[r2SCAN+U] orthorhombic Mn1 O11 Pb5 Sb2 [Cmcm, #63]: mean spins with what they induce (Mn) = 5 μB
[r²SCAN] monoclinic ordered Na1.5Li0.5RuO3 [C2/m, #12]: mean spins with what they induce (Ru) = 2 μB
[r2SCAN+U] henmilite (Ca2Cu[B(OH)4]2(OH)4) [P-1, #2]: mean spins with what they induce (Cu) = 1 μB
[r2SCAN+U] trigonal Ag1 F6 Fe1 Zn1 [P-31c, #163]: mean spins with what they induce (Fe) = 5 μB
[r²SCAN] triclinic Mn1 N3 Sr2 [P-1, #2]: mean spins with what they induce (Mn) = 1.27 μB
[r2SCAN+U] rhombohedral Cs2 F12 Mo3 Na1 [R-3m, #166]: mean spins with what they induce (Mo) = 3 μB
[r²SCAN] rhombohedral B2 Ba1 O6 Ru1 [R-3, #148]: mean spins with what they induce (Ru) = 2 μB
[r²SCAN] Rb2K3OsO6 [C2/m]: mean spins with what they induce (Os) = 1 μB
[r²SCAN] cubanite (CuFe2S3) [Pnma]: mean spins with what they induce (Fe) = 3.84 μB
[r²SCAN] hexagonal Ba3 Ir1 Na1 O9 Ru1 [P6_3mc, #186]: mean spins with what they induce (Ru) = 2.66 μB, mean spins with what they induce (Ir) = 2.66 μB
[r²SCAN] rhombohedral Co3 F6 O6 Sb4 [R3, #146]: mean spins with what they induce (Co) = 2.95 μB
[r2SCAN+U] rhombohedral F6 Sr1 W1 [R-3, #148]: mean spins with what they induce (W) = 2 μB
[r²SCAN] tetragonal Co2 Ga1 W1 [P4/mmm, #123] (remark: With all its spins parallel, the crystal lies 71 meV per spin above this order in r2SCAN, which is far less than in the model. So its spins don't follow the model, and none of these values can be relied on): mean spins with what they induce (Co) = 1.09 μB
[r²SCAN] MgRuTaO6 [P42nm]: mean spins with what they induce (Ru) = 2.88 μB
[r²SCAN] orthorhombic Ag3 Cl8 Ru1 [C222, #21]: mean spins with what they induce (Ru) = 2.25 μB
[r2SCAN+U] triclinic MnFe2(PO4)2·2H2O [P-1, #2]: mean spins with what they induce (Mn) = 5 μB, mean spins with what they induce (Fe) = 4 μB